First-principles data

InGaZnO4 quenched into the amorphous state at 270 K ps⁻¹, O atom (bonded to 1 In, 1 Ga and 1 Zn; 3.39 Å from the defect) at interstitial H (charge -1; as a hydroxyl; nearest metals Ga at 2.3 Å, Ga at 2.8 Å, In at 3.3 Å, In at 3.3 Å and In at 3.6 Å) | HSE06 on r2SCAN geometries (remark: such values missed their lab check; a learned potential made the glass; metals trap two of the electrons, and in HSE06 such forms are almost never as stable as charge +1) | nuclear quadrupole coupling constant C_Q of ¹⁷O 4.48 MHz
baddeleyite (ZrO2), O interstitial neighboring Cl incorporated on the O sublattice, net charge +1, at the O lattice position having 3 Zr atoms 2.05 to 2.16 Å away | r2SCAN (remark: such values missed their lab check, which had only other elements) | initial-state Zr 3d core-level binding energy shift relative to the pristine crystal for an atom 2.0 Å from the defect center 0.49 eV | initial-state Zr 3d core-level binding energy shift relative to the pristine crystal for an atom 2.3 Å from the defect center 0.31 eV | initial-state Zr 3d core-level binding energy shift relative to the pristine crystal for an atom 2.7 Å from the defect center 0.30 eV | initial-state Zr 3d core-level binding energy shift relative to the pristine crystal for an atom 3.3 Å from the defect center 0.44 eV
HCOOH adsorbed on Si(111), with one H on each top Si atom, coverage 0.87 per nm², intact | r2SCAN+rVV10 (remark: not checked against measurements) | electronic adsorption energy ΔE_ads, exothermic negative -0.19 eV
gas-phase ion-pair formation e⁻ + PMe2(iPr) → PMe2⁻ + iPr⁺ + e⁻ | PBE0-D3(BJ)//ωB97X-D3(BJ) (remark: not checked against measurements) | thermochemical threshold at 0 K 9.64 eV
Al2O3 with an amorphous structure, reaction Al-O + NH3 → Al-NH2 + H-O of one molecule with one Al-O bond, scission of a representative 1.77 Å bond, with 4 O around the attacked aluminum and 3 Al around the leaving oxygen, whose other bonds lie 115° and 118° from it | transition-state theory on r2SCAN+rVV10 (remark: not checked against measurements; a learned potential made the glass; other bonds change too; the search is unsure in glasses with a metal; rough, as the saddle's unstable mode wasn't resolved; the attacked bond doesn't fully break; a higher saddle may lie on the way; no tunnelling or back reaction) | reaction rate per bond at 400 °C in equilibrium with a gas reservoir at 1 bar (log10 of the value in s⁻¹) -14.9 | reaction rate per bond at 900 °C in equilibrium with a gas reservoir at 1 bar (log10 of the value in s⁻¹) -6.7
antiparallel-stacked ZrSe2 bilayer (interlayer sliding, AbC AcB → AbC BaC), anion sites in capitals, lowest plane first, at a biaxial strain of -2% | LDA (remark: not checked against measurements) | lattice parameter fixed to that of the isolated monolayer at the same strain 3.635 Å | monolayer C11^2D 61.3 N/m | monolayer C12^2D 12.1 N/m
(11-24) twin boundary in WC-type WC | PBEsol + Landauer transport (remark: the same calculation in r2SCAN missed its lab check on pure metals' clean boundaries; a lower structure may exist) | specific resistance (resistance × area) 7.44 fΩ m² | mean electron reflectance 67.6 % | Landauer G/A 0.09092 ×10¹⁵ S/m²
near-interface V_O, SiO2 on the polar faces of GaN, interface 1 between GaN (Ga face, (0001)) and amorphous SiO2, 0.7 Å into the SiO2 | TASK (remark: one site in one model; shallow levels aren't counted) | charge state with minimum formation energy at the GaN VBM 2 e | stable charge state at the CBM of GaN -1 e